With DFT-PBEsol, we obtain for a neutral In vacancy in ScPtIn in P31m (27-atom cell) an electronic DOS in a window of about ±0.4 eV centered on the Fermi energy of 0.601 states/eV per atom.
With r2SCAN+D3(BJ), we obtain for Sn2SSe2Te in Pm, #6 a unit-cell parameter a of 6.348 Å, a unit-cell edge length b of 3.874 Å, a c-axis length of 6.653 Å, a ρ of 5.633 g/cc, a mean distance to the closest neighbouring atom of 2.686 Å and an interaxial angle β in the conventional cell of 90.31 deg.
Calculations on a (010)-oriented surface of indium gallium aluminum phosphide In2GaAl2P5 in Cm, #8 (t_film = 4.0 Å) with DFT-PBE yield a specific surface energy of 0.6 J/m².
Calculations on ZnCd2Mn3Te6 in P312 with DFT-PBE (remark: not the ground state) yield an electronic DOS in a window of about ±0.4 eV centered on the Fermi energy of 0.405 states/eV per atom, a spin polarization near the Fermi level of 3.01 % and a max. atomic spin moment ms of 4.236 Bohr magnetons.
Calculations on aluminum-site mercury (site 4 of 5) in indium aluminum phosphide In3Al5P8 in Cm, #8 (1 of 10 replaced) with PBE+D3(BJ) (remark: doubtful: it includes the strain energy of another functional's geometry) yield a ΔE_sub of 2.3 eV.
Calculations on zinc blende SiGe with DFT-PBEsol yield an atomic volume of 21 A^3/atom.
With DFT-PBE, we obtain for a neutral H interstitial in GaAlNAs in P3m1 (36-atom cell) a maximum displacement of a host atom from its unrelaxed position of 0.785 Å.
With DFT-PBEsol, we obtain for a (100)-oriented surface of yttrium scandium indium nitride YSc2In3N6 in C2/m, #12 (t_film = 9.8 Å) a mean distance to the closest neighbouring atom of 2.166 Å, a z_max − z_min of the slab's atomic positions of 8.220 Å and a closest atom–atom distance of 2.107 Å.
Calculations on a (11-20)-oriented surface of indium gallium aluminum phosphide InGaAlP3 in P3m1, #156 (t_film = 4.0 Å) with DFT (LDA) yield an ionization potential of 5.9 eV.
With HSE06@PBE, we obtain for the (010) surface of GeSiO4 in Cmmm (9.2 Å film) an ionization potential of 8.9 eV.
With DFT-PBEsol, we obtain for a (010)-oriented surface of gallium aluminum nitride Ga3AlN4 in Cm, #8 (t_film = 4.7 Å) a mean distance to the closest neighbouring atom of 1.855 Å, a z_max − z_min of the slab's atomic positions of 3.271 Å and a closest atom–atom distance of 1.798 Å.
Calculations on Ge substituting for Si (next to 1 Mo, 3 Nb, 9 Si and 1 Ti) in TiNb2MoSi8 in C222 (1 in 16) with DFT (r2SCAN) yield a ΔE_sub of 0.5 eV.